{"formula": "HfIrRhSn intermetallic", "sg": "I-4m2", "xc": "optB88-vdW", "remark": "doubtful: it includes the strain energy of another functional's geometry", "ΔHf [eV atom⁻¹]": -0.58}
{"formula": "CrMn2Co", "sg": "P4/mmm", "xc": "PBEsol", "remark": "doubtful", "ΔHf [eV atom⁻¹]": 0.01}
{"formula": "lanthanum palladium platinum antimonide La2Pd5Pt7Sb2", "sg": "Fmm2", "xc": "PET-MAD-S 1.6 (machine-learned potential)", "ΔHf [eV atom⁻¹]": -0.58}
{"formula": "yttrium carbide Y2C", "sg": "Fd-3m", "xc": "MS0", "remark": "doubtful: it includes the strain energy of another functional's geometry", "ΔHf [eV atom⁻¹]": -0.37}
{"formula": "tantalum vanadium selenide TaV3Se10", "sg": "Pm", "xc": "r²SCAN+rVV10", "remark": "doubtful: it includes the strain energy of another functional's geometry", "ΔHf [eV atom⁻¹]": -0.44}
{"formula": "Ti4Pt2SiGe3", "sg": "Amm2", "xc": "rev-vdW-DF2", "remark": "doubtful: it includes the strain energy of another functional's geometry", "ΔHf [eV atom⁻¹]": -0.66}
{"formula": "platinum gallium germanide Pt6Ga8Ge", "sg": "R-3", "xc": "PBEsol", "ΔHf [eV atom⁻¹]": -0.57}
{"formula": "lithium cerium bismuth arsenide Li3CeBiAs", "sg": "C2/m", "xc": "PBEsol", "ΔHf [eV atom⁻¹]": -0.77}
{"formula": "yttrium scandium oxide Y3ScO6", "sg": "R-3", "xc": "LAK", "ΔHf [eV atom⁻¹]": -3.94}
{"formula": "hexagonal BaTiO3", "sg": "P63/mmc", "xc": "SevenNet-l3i5 (machine-learned potential)", "ΔHf [eV atom⁻¹]": -3.09, "measured": "BaTiO3 (P4mm): formation enthalpy = -1659.8 kJ/mol (298 K)"}
{"formula": "gold tin germanide Au3Sn2Ge2", "sg": "C2/m", "xc": "r2SCAN", "ΔHf [eV atom⁻¹]": 0.04}
{"formula": "platinum selenide PtSe2", "sg": "R-3m", "case": "two-dimensional structure, 1 ML", "xc": "r²SCAN+rVV10", "ΔHf [eV atom⁻¹]": -0.35}
{"formula": "PtSSe", "sg": "C2/m", "xc": "r²SCAN+D3(BJ)", "ΔHf [eV atom⁻¹]": -0.48}
{"formula": "Ta2NbCoWMo4", "sg": "Cm", "xc": "MACE-MPA-0 (machine-learned potential)", "ΔHf [eV atom⁻¹]": -0.04}
{"formula": "Ti8V3CrIr4", "sg": "Pm-3m", "xc": "MACE-MPA-0 (machine-learned potential)", "ΔHf [eV atom⁻¹]": -0.57}
{"formula": "ordered Cd0.2Zn0.8Te", "sg": "Cm", "xc": "r²SCAN+D4", "ΔHf [eV atom⁻¹]": -0.54}
{"formula": "Zn12Sb5As3O24", "sg": "P1", "xc": "HSE06", "remark": "doubtful: it includes the strain energy of another functional's geometry", "ΔHf [eV atom⁻¹]": -1.43}
{"formula": "Au8Ga2Sb", "sg": "C2/m", "xc": "r2SCAN", "ΔHf [eV atom⁻¹]": -0.03}
{"formula": "Mn2CoZn intermetallic", "sg": "P4mm", "xc": "HSE06", "remark": "doubtful: it includes the strain energy of another functional's geometry", "ΔHf [eV atom⁻¹]": 0.46}
{"formula": "In6NSb3As2", "sg": "Cm", "xc": "r2SCAN", "ΔHf [eV atom⁻¹]": -0.13}
{"formula": "Mn2CoNi intermetallic", "sg": "I-4m2", "xc": "PBEsol", "remark": "doubtful", "ΔHf [eV atom⁻¹]": -0.05}
{"formula": "melilite-type Be2Y2SiO7", "xc": "r2SCAN", "ΔHf [eV atom⁻¹]": -3.45}
{"formula": "TiSn4S5Se5", "sg": "Cm", "case": "sheet, 1 layer", "xc": "r²SCAN+D3(BJ)", "ΔHf [eV atom⁻¹]": -0.60}
{"formula": "La2Y2Zn3Ga intermetallic", "sg": "R3m", "xc": "PET-OMat-S (machine-learned potential)", "ΔHf [eV atom⁻¹]": -0.40}